DFT results

| Compound | Symmetry | Case | Theory | Result |
|---|---|---|---|---|
| AuRh2Ge | P4/mmm | - | hybrid DFT (HSE06) | electronic DOS in a window of about ±0.2 eV centered on the Fermi energy 0.343 states/eV per atom; Fermi-surface average of v_F 3.956 10⁵ m/s |
| In2AgAuCu | P3m1 | - | optB88-vdW | electronic DOS in a window of about ±0.2 eV centered on the Fermi energy 0.281 states/eV per atom |
| Rh2Ti | Cmmm | +1% (001) biaxial strain | BEEF-vdW | electronic DOS in a window of about ±0.2 eV centered on the Fermi energy 0.739 states/eV per atom; E_strain 2.345 meV atom⁻¹; average in-plane stress (tensile positive) 2.709 GPa |
| ZnCdPdSc | F-43m | - | mBEEF | electronic DOS in a window of about ±0.2 eV centered on the Fermi energy 0.528 states/eV per atom; Fermi-surface average of v_F 6.014 10⁵ m/s |